Calculated properties

WSi (I41/amd) by PBE → E<sub>f</sub> 0.22 eV per atom
BiTeF (R-3m) by r2SCAN+rVV10 → computed minimum vertical gap between the valence and conduction bands 1.41 eV
Zr<sub>2</sub>WO<sub>7</sub> (No. 2) by PBE → volumetric mass density 6.17 g/cm^3, energy above the convex hull of competing phases 48 meV per atom, cohesive energy E<sub>c</sub> 7.14 eV per atom
SrZnAsF (P4/nmm) by r²SCAN → volumetric mass density 5.35 g/cm^3, energy above the convex hull of competing phases -18 meV per atom, cohesive energy E<sub>c</sub> 3.87 eV per atom
LuSc<sub>3</sub>(BO<sub>3</sub>)<sub>4</sub> (No. 155) by r²SCAN → magnetic moment per atom 0.00 μ_B/atom
Ba<sub>4</sub>AgCu<sub>2</sub>FeO<sub>8</sub> (No. 131) by r2SCAN+U → computed minimum vertical gap between the valence and conduction bands 0.93 eV
V4C2N (C2/c) by r²SCAN → magnetic moment per atom 0.00 μ_B/atom
ordered Cs<sub>0.8</sub>Rb<sub>0.2</sub>Cl (No. 63) by PBE → magnetic moment per atom 0.00 μ_B/atom